At the r²SCAN+rVV10 level, the reaction Ru(dmbd)(CO)3 → C9H9O3Ru* + H* (by C-H scission; Ru(dmbd)(CO)3 = tricarbonyl(2,3-dimethylbutadiene)ruthenium) at a full inhibitor layer of 3-hexyne (bound by hexyne → C6H9* + ½ H2; 3.2 per nm²), less one molecule per cell, on clean (0001) surface of ruthenium (A = 1.57 nm² per cell) shows a Bader atomic charge of the Ru atom taking part in the reaction, at the transition state of 0.11 e, a Bader atomic charge of the C atom taking part in the reaction, at the transition state of -0.17 e and a Bader atomic charge of the H atom taking part in the reaction, at the transition state of -0.07 e.